First-principles data

Formula, Symmetry, Case, Method, Remark, Principal component of A(¹⁴N) with the smallest absolute value [MHz], Nitrogen-14 hyperfine interaction tensor eigenvalue with the middle absolute value [MHz], Largest-magnitude principal value of the ¹⁴N hyperfine tensor [MHz], Part of the ¹⁴N hyperfine constant a_iso due to core-electron spin polarization [MHz]
Si₂N₂O (disilicon dinitride oxide), No. 36, "N_O–C_N, charge +1, spin 1/2, about C1 symmetry, nucleus: N with 1 C at 1.48 Å and 2 Si at 1.71 to 1.87 Å, part of the defect and with the most spin", HSE06, -, -3.17, -3.69, 67.4, -23.5
diamond-cubic Ge, Fd-3m, "N on Ge's site next to a vacancy of Ge, at the measured lattice, charge 0, spin 1/2, about Cs symmetry, nucleus: N with 3 Ge at 1.94 to 1.95 Å, part of the defect, 4.35 Å from the atom with the most spin", HSE06, probably depends on the cell's size; sensitive to the k-mesh, -0.15, 0.15, -0.23, -0.11
wurtzite aluminum nitride, No. 186, "v_N–Zr_Al, charge 0, spin 1, about Cs symmetry, nucleus: N with 4 Al at 1.90 to 1.94 Å and 1 Zr at 2.86 Å, 2.86 Å from the atom with the most spin", HSE06, -, 7.40, 7.87, 10.3, -0.89
wurtzite gallium nitride, -, "K_Ga, charge 0, spin 1, about Cs symmetry, nucleus: N with 4 Ga at 1.93 to 1.96 Å, 2.83 Å from the atom with the most spin, mean of 2 alike", HSE06, -, 1.47, 1.49, 5.44, -1.25
hexagonal boron nitride, -, "N_B–C_B, at the measured lattice, charge 0, spin 1/2, about C1 symmetry, nucleus: N with 2 N at 1.40 to 1.41 Å, part of the defect and with the most spin", HSE06, -, 1.02, 2.55, 124, -40.4
bixbyite indium oxide, No. 206, "Zn_In–N_O, charge -1, spin 1/2, on the In site with 6 O at a mean 2.19 Å, about C1 symmetry, nucleus: N with 3 In at 2.11 to 2.16 Å, part of the defect and with the most spin", HSE06, -, -11.6, -12.0, 105, -40.6
zircon-type hafnium silicate, -, "N_O–F_O, charge -1, spin 1/2, about Cs symmetry, nucleus: N with 1 Si at 1.63 Å and 2 Hf at 2.06 to 2.08 Å, part of the defect, 1.63 Å from the atom with the most spin", HSE06, this charge is never the stable one, 17.0, 17.4, 28.6, -3.11
4H-silicon carbide, -, "S_C–N_C, 4H polytype, charge 0, spin 1/2, on the hexagonal site of C and the quasi-cubic site of C, about Cs symmetry, nucleus: N with 4 Si at 1.82 to 2.03 Å, part of the defect, 5.2 Å from the atom with the most spin", HSE06, probably depends on the cell's size, 0.30, 0.31, 0.86, -0.17
β-Si3N4, P63/m, "Pb on Si's site, charge -1, spin 1/2, about Cs symmetry, nucleus: N with 2 Si at 1.66 Å and 1 Pb at 2.13 Å, 2.13 Å from the atom with the most spin", HSE06, this charge is never the stable one, 31.3, 31.3, 46.6, -4.48